First-principles data

orthorhombic Mo1 Ta11 (Cmmm) by DFT (PBEsol) -> mean atomic volume 17.4 Å³/atom
tetragonal Cu5 Ta3 (P4/mmm), +2.4% biaxial strain in the (001) plane by MACE-MPA-0 (machine-learned potential) -> mean atomic volume 14.5 Å³/atom
trigonal Au1 Bi1 In2 Sn1 (P3m1), -1.5% biaxial strain in the (0001) plane by PET-OMat-S (machine-learned potential) -> mean atomic volume 28.1 Å³/atom
tetragonal ordered AgBr0.5I0.5 (P4/mmm) by PBEsol+D3 -> mean atomic volume 24.0 Å³/atom
rhombohedral Cu1 Ga1 O6 Si2 (R3), -2% biaxial strain in the (0001) plane by SevenNet-l3i5 (machine-learned potential) -> mean atomic volume 8.8 Å³/atom
OsSbP (Pmn21) by DFT (r2SCAN) -> mean atomic volume 18.1 Å³/atom
Ba4NiAgO8 (Cmmm) by DFT (PBEsol) -> mean atomic volume 14.9 Å³/atom
Ir2AgZn5 (I4/mmm), -1% uniaxial strain along [100] by DFT (r2SCAN) -> mean atomic volume 14.0 Å³/atom
rhombohedral ordered Cd0.25Hg0.75S (R3m), -1.2% uniaxial strain along [11-20] by GAM -> mean atomic volume 27.7 Å³/atom
monoclinic Ni2 Pt1 Si4 Ti1 (Pm) by MACE-MPA-0 (machine-learned potential) (remark: doubtful: it relaxed to a cell whose proportions differ from the given one's by over 8%) -> mean atomic volume 13.8 Å³/atom
trigonal O6 Ru1 Sr1 Te1 (P312), -2.25% biaxial strain in the (0001) plane by MACE-MPA-0+D3(BJ) (machine-learned potential) -> mean atomic volume 14.1 Å³/atom
tetragonal Ta1 V7 (I4/mmm), at 4 GPa by PET-MAD-S 1.6 (machine-learned potential) -> mean atomic volume 13.8 Å³/atom